DFT results

Task: estimate the r2SCAN result for ScCuGe$_2$ (Cmcm).
Answer: bandwidth of hyperbolic dispersion 0.00 eV and average interband dielectric loss factor ε″ over the 800–2500 nm band 47

Task: estimate the r2SCAN result for LiVTeO$_6$ (P$\bar{3}$1c).
Answer: ab-plane hole mass 4.2 mₑ and hole mass parallel to the c-axis 2.8 mₑ

Q: What does r2SCAN give for LaRhCu4 (Cmmm)?
A: The intensity reflection coefficient at 450 nm is 59 %, the intensity reflection coefficient at 550 nm is 65 %, the intensity reflection coefficient at 633 nm is 65 % and the intensity reflection coefficient at 650 nm is 65 %.

Task: estimate the r2SCAN result for PdPt$_4$Au (P4/mmm).
Answer: saturation magnetization 0.14 T and DOS spin polarization at E$_F$ -13 %

Q: What does r2SCAN give for Y$_2$Pt$_3$InGa$_4$ (P$\bar{4}$m2)?
A: The bare Drude plasma energy is 4.97 eV, the minimum principal-axis bare plasma energy ħω_p,min is 3.00 eV, the lowest plasmon frequency is 14.53 eV, the localized surface plasmon resonance quality factor −ε$_1$/ε$_2$ at 633 nm is 0.26, the α$_s$ (opaque sample) is 39 % and the visible light transmittance of a 10 nm film is 34 %.

Q: What does r2SCAN give for Ba$_2$Pt$_6$ZnP (R$\bar{3}$m)?
A: The average Bader volume of Ba is 25.4 Å3, the average Bader volume of Pt is 22.3 Å3, the average Bader volume of Zn is 13.3 Å3 and the average Bader volume of P is 13.3 Å3.

Task: estimate the r2SCAN result for HfTiAs$_2$ (P$\bar{3}$m1).
Answer: Hf 5d electron count per atom (filled states) 3.1, Ti 3d electron count per atom (filled states) 2.9, centroid of the occupied Ti 3d PDOS (E$_F$ = 0) -2.48 eV, As 4s electron count per atom (filled states) 1.5, centroid of the occupied As 4s PDOS (E$_F$ = 0) -11.91 eV and As 4p electron count per atom (filled states) 3.8

Task: estimate the r2SCAN result for Sc$_4$Ru$_3$Rh (I4/mmm) (remark: metallic, and in good metals electrons carry most of the heat).
Answer: B/G 2.45, longitudinal wave speed c$_L$ 5.60 km/s, shear-wave speed c$_s$ 2.88 km/s, average elastic wave velocity v$_m$ 3.23 km/s, θ$_D$ 379 K and minimum lattice thermal conductivity κ$_{min}$ 0.98 W m-1 K-1

Task: estimate the r2SCAN result for YHfCu$_2$ (P4/mmm).
Answer: Re ε$_r$ at 633 nm wavelength 0.01 and Im(ε) at 633 nm 12

Task: estimate the r2SCAN result for LaNiZn$_{11}$ (C2/m).
Answer: mean Bader effective charge Q$_B$ of La 1.37 e, mean Bader effective charge Q$_B$ of Ni -0.43 e and mean Bader effective charge Q$_B$ of Zn -0.09 e

Task: estimate the r2SCAN result for Pd$_4$CuBi (C2/m).
Answer: formation energy -0.15 eV atom⁻¹

Task: estimate the r²SCAN+U+rVV10 result for Na2AgMnBr6 (P1).
Answer: average Bader volume of Na 9.8 Å3, average Bader volume of Ag 18.3 Å3, average Bader volume of Mn 11.6 Å3 and average Bader volume of Br 36.3 Å3

Task: estimate the HSE06 result for monoclinic ZnSiO$_3$ pyroxene.
Answer: calculated E$_g$ (direct) 5.70 eV and calculated SOC-corrected band gap 5.55 eV

Q: What does r2SCAN give for L21 NdCu2In?
A: The In 5p electron count per atom (filled states) is 2.5 and the centroid of the occupied In 5p PDOS (E$_F$ = 0) is -2.23 eV.

Task: estimate the r2SCAN result for Ti$_5$TaCo$_6$ (Immm).
Answer: intraband plasma frequency 3.71 eV, √⟨v_F²⟩ 3.37 ×10⁵ m/s, figure of merit ρ$_{0λ}$ 13.2 ×10⁻¹⁶ Ω m², lowest free-carrier plasma energy 3.53 eV, maximum plasma frequency 3.93 eV and figure of merit ρλ along the optimal transport axis 12.0 ×10⁻¹⁶ Ω m²

Task: estimate the r²SCAN+U result for Rb$_3$Cu$_2$NiCl$_9$ (P$\bar{3}$m1).
Answer: ρλ along the worst axis 87.4 ×10⁻¹⁶ Ω m² and current spin polarisation P 100 %